Formula	Space group	Case	Functional	Remark	Result	experimental value
In1 N3 Sc1 Y1	Imm2	(010) surface plane, t_film = 7.1 Å	PBE	-	surface energy per unit area 0.90 J m-2	-
ordered AlP₀.₅As₀.₂₅Sb₀.₂₅	R3m	(112̄0) surface plane, t_film = 10.1 Å	revTPSS	doubtful: it includes the strain energy of another functional's geometry	surface energy per unit area 0.66 J m-2	-
Hf1 N3 Ti1 Zr1	Imm2	(010) surface plane, t_film = 4.4 Å	PET-MAD-S 1.6 (machine-learned potential)	-	surface energy per unit area 1.50 J m-2	-
Pt1 Se1 Te1	P3m1	As dopant on a Se site, site fraction 1/9	rev-vdW-DF2	-	average DOS within approximately ±0.4 eV of the Fermi level 0.306 states/eV per atom	-
C1 Ge2 Si3	I4̄m2	neutral Si on the Ge site, vs. pure elements, 30 atoms/cell	TPSS	doubtful: it includes the strain energy of another functional's geometry	defect formation enthalpy ΔH_f -0.54 eV	-
ordered GaAs₀.₅Sb₀.₅	R3m	Se dopant on a Sb site (site 2 of 2), site fraction 1/8	PET-OMat-S (machine-learned potential)	-	substitution energy -0.55 eV	-
orthorhombic tridymite (SiO₂)	C222₁	(110) surface plane, t_film = 13.2 Å	HSE06@PBE	-	ionisation energy 7.89 eV	SiO2 (amorphous): ionisation energy 9.4 eV
PtPdSi2	Pmn21	(100) surface, 3.5 Å film	AM05	-	calculated E_gap 0.00 eV	-
MgZnAl4O8	F-43m	neutral O vacancy (next to 3 Al and 1 Zn), 28-atom cell, from the pure elements	PBEsol	-	defect formation enthalpy ΔH_f 5.86 eV	-
Al2 In1 N4 Y1	R3m	(112̄0) surface plane, t_film = 6.3 Å	PBEsol	-	ionisation energy 4.30 eV	-
ScInN2	P4/mmm	O substituting for N (next to 2 In and 4 Sc), 1 in 16	MACE-MPA-0 (machine-learned potential)	-	substitution energy -3.16 eV	-
Ge2 Ni1 Zr1	Pmn2₁	(100) surface plane, t_film = 7.9 Å	PBEsol	-	average DOS within approximately ±0.2 eV of the Fermi level 0.536 states/eV per atom	-